Crystal, Case, Theory, Remark, Result
non-crystalline Ga2O3, "O atom (bonded to 3 Ga; 2.24 Å from the defect) at an O vacancy (charge +2; the missing O was bonded to 3 Ga; nearest metals Ga at 1.7 Å, Ga at 2.1 Å, Ga at 2.8 Å, Ga at 3.1 Å and Ga at 3.6 Å)", DFT (r2SCAN), "such values missed their lab check; a learned potential made the glass; includes a lasting rearrangement of the glass; the sign means little, as η is near 1", nuclear quadrupole coupling constant C_Q of ¹⁷O 3.69 MHz; η (EFG) 0.99
amorphous In-Ga oxide (In:Ga = 3:1), "O atom (bonded to 2 In and 2 Ga; 3.68 Å from the defect) at an O vacancy holding two H (charge +2; as one H on metal and a hydroxyl; the missing O was bonded to 2 In and 2 Ga; nearest metals Ga at 1.8 Å, In at 2.4 Å, Ga at 2.4 Å, In at 2.4 Å and Ga at 3.4 Å)", LAK on r2SCAN geometries, such values missed their lab check; a learned potential made the glass, nuclear quadrupole coupling constant C_Q of ¹⁷O 3.14 MHz
amorphous oxide with a metal composition of In:Ga:Zn = 2:1:3, "O atom (neighbours Ga at 1.88 Å (which has 4 O), In at 2.18 Å (5 O), In at 2.25 Å (4 O), In at 2.34 Å (5 O); 2.6 Å from the defect) at an O vacancy (charge 0; the missing O was bonded to 3 In; nearest metals In at 1.9 Å, In at 2.0 Å, In at 2.6 Å, Ga at 2.7 Å and Ga at 3.2 Å)", HSE06 on r2SCAN geometries, such values missed their lab check; a learned potential made the glass, nuclear quadrupole coupling constant C_Q of ¹⁷O 3.13 MHz; η (EFG) 0.55
amorphous oxide with a metal composition of In:Ga:Zn = 2:1:2, "O atom (bonded to 3 In; 2.97 Å from the defect) at an O vacancy holding one H (charge +1; as H on metal; the missing O was bonded to 3 In and 1 Zn; nearest metals In at 1.8 Å, Zn at 2.0 Å, In at 2.2 Å, Ga at 3.5 Å and Zn at 3.7 Å)", HSE06 on r2SCAN geometries, such values missed their lab check; a learned potential made the glass; includes a lasting rearrangement of the glass, nuclear quadrupole coupling constant C_Q of ¹⁷O 4.27 MHz
non-crystalline InGaZnO4, "O atom (bonded to 1 In, 1 Ga and 2 Zn; 3.21 Å from the defect) at interstitial H (charge -1; as H on metal; nearest metals In at 1.8 Å, In at 2.2 Å, Zn at 2.4 Å, Ga at 3.1 Å and Ga at 3.3 Å)", HSE06 on r2SCAN geometries, "such values missed their lab check; a learned potential made the glass; usually not the lowest form at this charge; includes a lasting rearrangement of the glass; the sign means little, as η is near 1", nuclear quadrupole coupling constant C_Q of ¹⁷O 1.17 MHz
amorphous Ga-Zn-O with Ga:Zn = 5:1, "O atom (bonded to 2 Ga and 1 Zn at 1.79 to 2.09 Å), defect-free, quenched sample 6", r2SCAN with semicore states, such values missed their lab check; a learned potential made the glass, nuclear quadrupole coupling constant C_Q of ¹⁷O 4.89 MHz
amorphous Ga-Zn-O with Ga:Zn = 1:1, "O atom (bonded to 2 Ga and 1 Zn; 2.85 Å from the defect) at an O vacancy holding one H (charge -1; as H on metal; the missing O was bonded to 2 Ga and 1 Zn; nearest metals Ga at 1.9 Å, Zn at 2.1 Å, Ga at 2.6 Å, Zn at 3.0 Å and Zn at 3.1 Å)", LAK on r2SCAN geometries, such values missed their lab check; a learned potential made the glass; metals trap two of the electrons, nuclear quadrupole coupling constant C_Q of ¹⁷O 4.14 MHz
amorphous In-Ga-Zn oxide (In:Ga:Zn = 1:4:1), "O atom (bonded to 2 Ga and 1 Zn at 1.87 to 1.96 Å), defect-free, quenched sample 7", LAK on r2SCAN geometries, such values missed their lab check; a learned potential made the glass, nuclear quadrupole coupling constant C_Q of ¹⁷O 2.69 MHz
amorphous oxide with a metal composition of In:Ga:Zn = 5:1:6, "O atom (bonded to 3 In at 2.03 to 2.24 Å), defect-free, quenched sample 6", LAK on r2SCAN geometries, such values missed their lab check; a learned potential made the glass, nuclear quadrupole coupling constant C_Q of ¹⁷O 4.21 MHz
amorphous Ga-Zn-O with Ga:Zn = 1:5, "O atom (bonded to 4 Zn; 3.83 Å from the defect) at an O vacancy holding two H (charge +2; as one H on metal and a hydroxyl; the missing O was bonded to 1 Ga and 3 Zn; nearest metals Ga at 1.8 Å, Zn at 1.9 Å, Zn at 2.5 Å, Ga at 3.2 Å and Zn at 3.2 Å)", HSE06 on r2SCAN geometries, such values missed their lab check; a learned potential made the glass, nuclear quadrupole coupling constant C_Q of ¹⁷O 1.92 MHz
amorphous Ga-Zn-O with Ga:Zn = 2:1, "O atom (bonded to 2 Ga and 1 Zn at 1.82 to 1.96 Å), defect-free, quenched sample 6", LAK on r2SCAN geometries, such values missed their lab check; a learned potential made the glass, nuclear quadrupole coupling constant C_Q of ¹⁷O 5.49 MHz
amorphous oxide with a metal composition of In:Ga:Zn = 3:2:1, "O atom (bonded to 3 In and 2 Zn at 2.06 to 2.51 Å), defect-free, quenched sample 6", LAK on r2SCAN geometries, "such values missed their lab check; a learned potential made the glass; the sign means little, as η is near 1", nuclear quadrupole coupling constant C_Q of ¹⁷O -1.29 MHz